First-principles data

| Crystal | Space group | Method | Result |
|---|---|---|---|
| ZnGa<sub>4</sub>As<sub>4</sub>S | R3m | hybrid DFT (HSE06) | formation energy per atom -0.55 eV per atom |
| Y<sub>3</sub>CoGaS<sub>7</sub> | P6<sub>3</sub> | PBEsol+DMFT | calculated bandgap 0.00 eV |